Calculated properties

Crystal, Case, Functional, Remark, Result
a bilayer of GaSe-type Ga2SSe (S-Ga-Ga-Se from the bottom) on PtSe2 with its upper layer shifted 7/12 of the cell's long diagonal from AbC CbbC stacking, "sites lettered from the bottom, anions in capitals, strained to a common lattice, AbC AccA is at 1/3", r2SCAN+rVV10, not checked against measurements, energy relative to AbC AccA stacking 6.41 meV per unit cell; interlayer distance between facing atomic planes 3.206 Å; electrostatic potential jump from the vacuum below to the vacuum above 294.2 mV
bilayer of GaSe-type GaInS2 (S-Ga-In-S from the bottom) on HfSe2 in AbC BaaB stacking, "sites lettered from the bottom, anions in capitals, strained to a common lattice", optB86b-vdW, not checked against measurements; sensitive to the choice of valence shells, energy relative to AbC AccA stacking 10.33 meV per unit cell; interlayer distance between facing atomic planes 3.119 Å
bilayer of GaSe-type Ga2SSe (S-Ga-Ga-Se from the bottom) on ZrS2 in AbC CbbC stacking, "sites lettered from the bottom, anions in capitals, strained to a common lattice", HSE06-D3(BJ) on r2SCAN+rVV10 geometries, "not checked against measurements; sensitive to the layer spacing, which this method didn't relax", energy relative to AbC AccA stacking 101.97 meV per unit cell
antiparallel bilayer of GaSe-type InS on ZrSe2 midway between AbC AccA and AbC BaaB stacking, "sites lettered from the bottom, anions in capitals, strained to a common lattice", DFT (LDA), not checked against measurements, energy relative to AbC AccA stacking 24.64 meV per unit cell; interlayer distance between facing atomic planes 2.993 Å; electrostatic potential jump from the vacuum below to the vacuum above -13.1 mV
bilayer of GaSe-type Ga2SeTe (Se-Ga-Ga-Te from the bottom) on SnSe2 with its upper layer shifted 5/6 of the cell's long diagonal from AbC CbbC stacking, "sites lettered from the bottom, anions in capitals, strained to a common lattice, AbC AccA is at 1/3", r2SCAN+rVV10, not checked against measurements, energy relative to AbC AccA stacking 51.25 meV per unit cell; interlayer distance between facing atomic planes 3.617 Å; electrostatic potential jump from the vacuum below to the vacuum above 394.6 mV
bilayer of GaSe-type Ga2SeTe (Se-Ga-Ga-Te from the bottom) on ZrSe2 with its upper layer shifted 1/6 of the cell's long diagonal from AbC CbbC stacking, "sites lettered from the bottom, anions in capitals, strained to a common lattice, AbC AccA is at 1/3", r2SCAN+rVV10, not checked against measurements, energy relative to AbC AccA stacking 49.02 meV per unit cell; interlayer distance between facing atomic planes 3.541 Å; electrostatic potential jump from the vacuum below to the vacuum above 448.4 mV
"AP-AlSe/HfSe₂ with GaSe-type AlSe above HfSe₂, AbC BaaB stacking", "sites lettered from the bottom, anions in capitals, strained to a common lattice", r2SCAN+rVV10, not checked against measurements, energy relative to AbC AccA stacking 11.44 meV per unit cell; interlayer distance between facing atomic planes 3.306 Å; electrostatic potential jump from the vacuum below to the vacuum above 8.6 mV; interlayer shear frequency ω_S in the rigid-layer model 11.6 cm-1; interlayer breathing mode of rigid layers 27.6 cm-1; electron transfer from the bottom layer to the top layer -0.07 ×10¹² cm⁻²